{"formula": "Zn at the coincidence interface of Ru(0001) with β-Si3N4(0001)", "case": "one solute atom per 1.58 nm², matched at 25:3 surface cells, rotated by 30°, Si3N4 strained by 2.6% and 2.6%", "xc": "r²SCAN", "remark": "this method missed its lab check; an idealized interface, with no sites tried inside the Si3N4; includes a transfer of charge that parted faces wouldn't have", "Rice-Wang change in the work of separation per solute atom (negative if embrittling) (solute on the Si3N4 fracture surface) [eV]": 0.42, "change in the work of separation per area (solute on the Si3N4 fracture surface) [J/m²]": 0.04}
{"formula": "the reaction CH2CH* → CH2* + CH* on Al-terminated γ-TiAl(110)", "xc": "rev-vdW-DF2", "C-C distance in the transition state (breaking bond) [Å]": 2.13, "magnitude of the transition state's imaginary frequency (rigid slab) [cm-1]": 447, "net Bader charge on the adsorbate in the transition state [e]": -2.53, "zero-point correction to the forward barrier [eV]": -0.09}
{"formula": "hydroxylated m-ZrO2(-111), bridging OH coverage 4.5 nm⁻²", "case": "aniline adsorbed, 1.33 nm² cell, gas at 10 Pa", "xc": "transition-state theory on ωB97M-V//r2SCAN+rVV10", "remark": "not checked against measurements; includes a rearrangement of the surface", "log10 of the equilibrium fractional coverage by the intact molecule, ignoring reactions (250 °C)": 0.0}
{"formula": "reaction [Ag(H2O)5]⁺ + C6H4N3⁻ ⇌ [Ag(C6H4N3)(H2O)] + 4 H2O in aqueous solution", "case": "ligand, in any protonation state: benzotriazole", "xc": "ωB97M-V/C-PCM//B3LYP-D4 with no outer waters", "remark": "the same calculation in ωB97M-V/SMD missed its lab check; a structure keeps a stray imaginary mode", "log10 of the binding constant at 25 °C": 8.3}
{"formula": "clean AlN(10-10)", "case": "band of the bend of NH bonded to three Al (2 modes per cell) at the reacting site after the step N2H4(g) → N2H3* + H* (at two bonded surface atoms (bare Al and bare N)), 1.2 nm² cell", "xc": "r2SCAN+rVV10", "remark": "not checked against measurements; the product may have lower forms", "infrared intensity (per cell, field normal to the surface) [km/mol]": 6.8}
{"formula": "wurtzite GaN with 16.7% Mg and 8.33% Nb on the cation sublattice", "case": "stress-free, one quasi-random Ga36Mg8Nb4N48 cell", "xc": "LDA", "remark": "not checked against measurements", "static permittivity perpendicular to c (at fixed strain)": 10.74, "static permittivity along c (at fixed strain)": 12.14}
{"formula": "amorphous indium-gallium oxide (1:1 In:Ga)", "case": "Ga atom (bonded to 5 O; 2.52 Å from the defect) at interstitial H (charge +1; as a hydroxyl; nearest metals Ga at 2.4 Å, Ga at 2.5 Å, In at 2.5 Å, In at 2.6 Å and Ga at 3.1 Å)", "xc": "r²SCAN", "remark": "not checked against measurements; a learned potential made the glass; without the cell's charged background, about 0.2 eV higher per unit of positive charge; with the core hole its sign may differ", "initial-state Ga 1s binding-energy shift (relative to its element's mean in the defect-free film) [eV]": 0.13, "initial-state Ga 1s binding-energy shift (relative to the same atom without the defect) [eV]": 0.17}
{"formula": "I⁺ fragment ion production via e⁻ + CBr2I2 → CBr2I + I⁺ + 2e⁻ in the gas phase", "xc": "B2GP-PLYP-D3(BJ)//ωB97X-D3(BJ)", "remark": "this method's mean absolute error is over its lab check's limit", "thermochemical threshold energy at 0 K [eV]": 11.95}
{"formula": "amorphous indium gallium zinc oxide (In:Ga:Zn = 1:2:1 in atomic ratio) with interstitial hydrogen", "case": "171-atom sample no. 3", "xc": "HISS + transition-state theory with r2SCAN prefactors", "remark": "a learned potential made the glass; the activation energy is too high, to judge by measurements", "log10 of the defect's diffusivity in cm²/s (charge +1, at 100 °C)": -18.8, "log10 of the defect's diffusivity in cm²/s (charge +1, at 200 °C)": -15.0, "log10 of the defect's diffusivity in cm²/s (charge +1, at 300 °C)": -12.5, "log10 of the defect's diffusivity in cm²/s (charge +1, at 400 °C)": -10.7}
{"formula": "hydroxylated anatase TiO2(001) with 4.7 terminal OH/nm²", "case": "reaction O-H* + Ti(NMe2)4 → O-Ti(NMe2)3* + HNMe2 (first ligand exchange), 1.28 nm² cell", "xc": "rev-vdW-DF2//r2SCAN+rVV10", "remark": "r2SCAN+rVV10 missed its lab check on barriers; no saddle was found", "overall barrier (largest rise from any state to a later one, desorption included) [eV]": 0.57}
{"formula": "amorphous InGaZnO4 of low density (5.24 g/cm³)", "case": "O atom (bonded to 2 In and 1 Zn; to 2 In, 1 Ga and 1 Zn without the defect; 3.53 Å from the defect) at an O vacancy holding two H (charge +2; as one H on metal and a hydroxyl; the missing O was bonded to 2 In and 2 Zn; nearest metals Zn at 1.9 Å, Zn at 2.0 Å, In at 2.3 Å, In at 2.7 Å and Ga at 3.5 Å)", "xc": "r²SCAN", "remark": "not checked against measurements; a learned potential made the glass; without the cell's charged background, about 0.2 eV higher per unit of positive charge; with the core hole its sign may differ", "initial-state O 1s binding-energy shift (relative to its element's mean in the defect-free film) [eV]": -0.23, "initial-state O 1s binding-energy shift (relative to the same atom without the defect) [eV]": -0.72}
{"formula": "α-Pt2Si", "case": "r2SCAN structure", "xc": "r2SCAN+SOC", "product ρλ of resistivity and mean free path (constant mean free path, along a) [×10⁻¹⁶ Ω m²]": 17.8, "product ρλ of resistivity and mean free path (constant mean free path, along c) [×10⁻¹⁶ Ω m²]": 6.74, "product ρλ of resistivity and mean free path (constant mean free path, from the conductivity's mean over directions) [×10⁻¹⁶ Ω m²]": 11.5}